Calculated properties

an O vacancy with added F near the interface of amorphous La2O3 on amorphous SiO2, 1.8 Å into the amorphous La2O3 from interface 1 by HSE06 (remark: one site in one model; a metastable level; the glass itself may hold the carrier; includes a wider rearrangement of the stack; this method missed its lab check) → thermodynamic charge-state transition energy (+2/+1) measured from the valence band top of amorphous La2O3 0.89 eV, thermodynamic charge-state transition energy (+1/0) measured from the valence band top of amorphous La2O3 4.34 eV
interstitial H near the interface of amorphous La2O3 on amorphous HfO2, 1.2 Å into the amorphous La2O3 from interface 1, bonded to 1 O at charge +1, bonded to 3 La at charge -1 by r2SCAN (remark: one site in one model; a metastable level in HSE06; includes a wider rearrangement of the stack; the H stays a proton, with its electrons on the stack's own atoms; not converged with the cell's size; the same calculation in HSE06 missed its lab check) → thermodynamic charge-state transition energy (+1/0) measured from the valence band top of amorphous La2O3 3.33 eV, thermodynamic charge-state transition energy (0/-1) measured from the valence band top of amorphous La2O3 1.21 eV